First-principles data

compound & system & theory & remark & increase in resistance-area product over the clean boundary [fΩ m²] & ASR (area-specific resistance) [fΩ m²] & average electron reflection coefficient [%] & Landauer conductance divided by cross-sectional area [×10¹⁵ S/m²] \\
\hline
P-on-Ru substitutional defect at a CsCl-type RuAl Σ5 (310)[001] symmetric tilt CSL boundary & boundary loaded with 3.55 solute atoms per nm² & r²SCAN + Landauer transport & this method missed its lab check on pure metals' clean boundaries; the solute changed the boundary's structure; may not be converged & -0.12 & 2.27 & 74.8 & 0.3296 \\
Mg at the grain boundary of a Σ5 (001) twist bicrystal of fcc Cu & substituted for Cu, areal solute concentration 3.13 atoms/nm² & r²SCAN + Landauer transport & this method missed its lab check on pure metals' clean boundaries; may not be converged & 0.026 & 0.184 & 16.9 & 0.9194 \\